Computed values

Within r2SCAN, rhombohedral AlGaNAs (R3m, rhombohedral) (strained +2.4% in shear between [0001] and [11-20]) is found to have a density of states within about 0.2 eV of the Fermi level of 0.100 states/eV per atom, a Drude plasma energy (mean over directions) of 1.797 eV, a resistivity times mean free path, ρλ (mean over directions) of 71.97 10⁻¹⁶ Ω m², an energy relative to the unstrained cell of 1.424 meV/atom and a shear stress of 1.175 GPa.

Within SevenNet-l3i5 (machine-learned potential), rhombohedral Sr4SSe3 (R-3m, rhombohedral) is found to have a volume of 30.4 Å³ per atom.